formula  space group  system  theory  computed band-gap energy [eV]
CuCd2GaS4  I-42m, tetragonal  uniaxial strain ε = -1.5% along [001]  mTASK  1.83
H4FeNBr3  P6_3, hexagonal  -  PBEsol+DMFT  3.32
MgGeZnSe3  P3m1  -  SCAN+rVV10  0.18
Mo4Te5S3  Cm, monoclinic  -  optB88-vdW  0.65
Ti4PtNiAl6  Imm2  +1% biaxial strain in the (001) plane  DFT (PBEsol)  0.00
ZnCdHg4S2Se4  Cm, monoclinic  (100) biaxial strain, ε = +3%  hybrid DFT (HSE06)  0.50
Sc3Co2Al4  P-6  spins alternating (0001) planes  MS0  0.00
V2MoSi2  P4/mbm, tetragonal  -  TPSS  0.00
NiSe2  P-3m1, trigonal  -  hybrid DFT (HSE06)  0.00
orthorhombic CaZrO3  -  (010) biaxial strain, ε = +2.4%  optB88-vdW  3.92
Ti6O  P-31m, trigonal  uniaxial strain ε = +1% along [0001]  hybrid DFT (HSE06)  0.00
Ta2NbSe4  Pm, monoclinic  keeping the Ta2NbTe4 lattice  DFT (r2SCAN)  0.00